{"formula": "TiSn3S8", "sg": "Pm", "case": "+1.6% biaxial strain in the (001) plane, other dimensions held", "xc": "PBE+D3(BJ)", "electronic density of states near the Fermi level (within about 0.4 eV) [states/eV per atom]": 0.134, "elastic strain energy [meV per atom]": 4.963, "mean in-plane stress (negative in compression) [GPa]": 2.337}
{"formula": "fluorite-type F2Sr", "xc": "DFT-LDA", "remark": "doubtful", "direction-averaged hole mass mh (harmonic mean) [m₀]": 2.011}